1. h-boron nitride [P6_3/mmc, no. 194], N antisite on the B site, at the measured lattice, charge -1, spin 1/2, about Cs symmetry, nucleus: B with 3 N at 1.42 to 1.45 Å, 5.25 Å from the atom with the most spin, mean of 2 alike: r2SCAN on HSE06 geometries (remark: a lower, rearranged state exists; in a test radical the isotropic part was over 25% off the all-electron value) ¹¹B isotropic HFCC 1.23 MHz, ¹¹B anisotropic hyperfine constant b (A∥ = a + 2b) 0.29 MHz